{"compound": "tetragonal Pd2Ni", "space_group": "I4/mmm, No. 139", "system": "neutral Pd monovacancy, 27-atom simulation cell", "method": "GGA-PBEsol", "electronic density of states near the Fermi level (within about 0.4 eV) [states/eV per atom]": 1.497, "degree of spin polarisation around EF [%]": -46.77, "total spin moment per cell [Bohr magnetons]": 11.93, "maximum local spin moment [Bohr magnetons]": 0.883}
{"compound": "CsRbPtC2", "space_group": "P3m1", "system": "(11-20) surface, 5.5 Å film", "method": "rev-vdW-DF2", "ionization potential [eV]": 1.42}